Simulation summary

formula & system & theory & remark & equilibrium trap charge state with EF at Ev of a-Si3N4 [e] & q at EF = E_CBM of amorphous Si3N4 [e] \\
\hline
N vacancy near the interface of SiO2 on Si3N4 & in the amorphous Si3N4, 1.8 Å away from interface 1 & HSE & one site in one model; shallow levels aren't counted; the defect moves or rebonds away from this site & 1 & -1 \\